At the PET-OMat-S (machine-learned potential) level, Ti (Fm-3m) (under uniaxial strain of +1.6% in the [110] direction, other dimensions fixed) shows an energy relative to the unstrained cell of 1.577 meV/atom and a uniaxial stress, positive in tension of 1.795 GPa.
At the GGA-PBEsol level, GaAl₃O₆ (R3) (under uniaxial strain of +3% in the [0001] direction, other dimensions fixed) shows an energy relative to the unstrained cell of 9.993 meV/atom and a uniaxial stress, positive in tension of 12.39 GPa.
According to CHGNet 0.3.0 (machine-learned potential), VNbMo₂O₁₀ (P4mm) (+2.4% [001]/[100] shear strain) (remark: doubtful: it relaxed to a cell whose proportions differ from the given one's by over 8%) has an energy relative to the unstrained cell of 0.571 meV/atom and a shear stress of 0.535 GPa.
At the GGA-PBEsol level, Ta₂O₅ (Cmmm) ((001) in-plane biaxial strain of +1%) (remark: doubtful) shows an energy relative to the unstrained cell of 4.634 meV/atom.
At the rigid-ion Morse (force field) level, ScZnAlO₄ (R3m) ((0001) in-plane biaxial strain of -2.4%) shows an energy relative to the unstrained cell of 12.39 meV/atom and a mean in-plane stress, positive in tension of -8.111 GPa.
According to MACE-MPA-0 (machine-learned potential), LaCrTeO6 (P-31c) (+2.25% uniaxial strain along [11-20], other dimensions held) has an energy relative to the unstrained cell of 5.161 meV/atom and a uniaxial stress, positive in tension of 5.281 GPa.
According to GFN1-xTB (tight binding), In₂GaP₃ (P3m1) (ε_[0001] = +1.5%, uniaxial) has an energy relative to the unstrained cell of 1.799 meV/atom and a uniaxial stress, positive in tension of 1.560 GPa.
According to GGA-PBE, brookite TiO2 (Pbca) (-1.5% uniaxial strain along [010]) has an energy relative to the unstrained cell of 1.445 meV/atom and a uniaxial stress, positive in tension of -2.607 GPa.